Calculated properties

r²SCAN run on tetragonal BaAu5Zn (space group #119) finished: ΔH_f = -0.42 eV atom⁻¹
PET-MAD-S 1.6 (machine-learned potential) run on orthorhombic La2AuCu (space group #26) (remark: doubtful: it relaxed to a cell whose proportions differ from the given one's by over 8%) finished: minimum optical phonon frequency ω_min at the Γ point (imaginary modes negative) = 47.95 cm⁻¹